DFT results

Compound	Case	Method	Remark	Thermochemical threshold energy at 0 K [eV]
gas-phase ion-pair formation e⁻ + Fe(CO)4(CNMe) → Fe(CO)4⁺ + CNMe⁻ (as loosely held pieces) + e⁻	CNMe: methyl isocyanide	B2GP-PLYP-D3(BJ)//ωB97X-D3(BJ)	not checked against measurements; the double hybrid and the other functionals disagree; a ground state's spin is unsure	11.32
gas-phase dissociative ionization e⁻ + CF3OCF=CF2 → CF3O + C2F3⁺ + 2 e⁻	parent molecule: perfluoro(methyl vinyl ether)	CCSD(T)//ωB97X-D3(BJ)	a ground state's spin is unsure	14.91
dissociative electron attachment to gas-phase GaCl2I yielding I⁻ and GaCl2	-	PBE0-D3(BJ)//ωB97X-D3(BJ)	not checked against measurements	-0.07
gas-phase dissociative ionization e⁻ + MoCl5(SMe2) → MoCl5⁺ + Me2S + 2 e⁻	-	ωB97M-V//ωB97X-D3(BJ)	not checked against measurements	10.29
the gas-phase dissociative electron attachment e⁻ + ZrCpH3 → ZrCpH2 + H⁻	-	B2GP-PLYP-D3(BJ)//ωB97X-D3(BJ)	not checked against measurements	2.53
gas-phase dissociative electron attachment e⁻ + MoOCl(OEt) → MoCl(OEt)⁻ + O	-	ωB97M-V//ωB97X-D3(BJ)	not checked against measurements	5.21
gas-phase ion-pair formation e⁻ + BCl(NMe2) → B(NMe2)⁺ + Cl⁻ + e⁻	-	B2GP-PLYP-D3(BJ)//ωB97X-D3(BJ)	not checked against measurements	8.48
the gas-phase ion-pair formation e⁻ + ScCl3(AsH3) → ScCl3⁻ + AsH3⁺ + e⁻	-	ωB97M-V//ωB97X-D3(BJ)	not checked against measurements	8.56
gas-phase EI fragmentation pathway Mo(OH)2 + e⁻ → [Mo(OH)]⁺ + OH + 2e⁻	-	CCSD(T)//ωB97X-D3(BJ)	not checked against measurements	11.91
the gas-phase dissociative electron attachment e⁻ + CF3Br → CF2Br + F⁻	-	CCSD(T)//ωB97X-D3(BJ)	not checked against measurements	1.86
the gas-phase dissociative electron attachment e⁻ + MoCl(CO)4 → MoCl(CO)3⁻ + CO	-	ωB97M-V//ωB97X-D3(BJ)	not checked against measurements	-2.26
the gas-phase ion-pair formation e⁻ + GaCl2(Me-amd) → GaCl2⁻ + Me-amd⁺ (rearranged) + e⁻	Me-amd: N,N'-dimethylacetamidinato	r2SCAN-D4//ωB97X-D3(BJ)	not checked against measurements	9.22
gas-phase dissociative electron attachment e⁻ + Htfac → CH3C(O)CHC(CF2)OH⁻ + F	parent molecule: trifluoroacetylacetone (enol)	ωB97M-V//ωB97X-D3(BJ)	not checked against measurements	2.86
gas-phase ion-pair formation e⁻ + Nb(NtBu)Cl → Nb(NtBu)⁺ + Cl⁻ + e⁻	-	PBE0-D3(BJ)//ωB97X-D3(BJ)	not checked against measurements	7.60
dissociative electron attachment to gas-phase PHBr yielding H⁻ and PBr	-	CCSD(T)//ωB97X-D3(BJ)	not checked against measurements	2.30
the gas-phase dissociative electron attachment e⁻ + nPrCHO → nPr⁻ + HCO	parent molecule: butanal	B2GP-PLYP-D3(BJ)//ωB97X-D3(BJ)	not checked against measurements	3.56